We ran r2SCAN with semicore states on an O atom (bonded to 3 Zn at 1.84 to 1.96 Å) in InGaZnO₄ (amorphous, low density, 4.75 g/cm³) (defect-free, melt-quenched sample 6) (remark: such values missed their lab check; a learned potential made the glass) and found that its oxygen-17 quadrupolar coupling C_Q is 4.64 MHz. When an O atom (bonded to 3 In and 1 Zn; 3.35 Å from the defect) at an O vacancy holding one H (charge +1; as H on metal; the missing O was bonded to 1 In and 2 Ga; nearest metals Ga at 1.8 Å, In at 2.3 Å, Ga at 2.7 Å, In at 3.6 Å and In at 3.6 Å) in amorphous In-Ga-Zn oxide (In:Ga:Zn = 4:1:1) is calculated with HSE06 on r2SCAN geometries (remark: such values missed their lab check; a learned potential made the glass; the sign means little, as η is near 1), the oxygen-17 quadrupolar coupling C_Q is 3.17 MHz.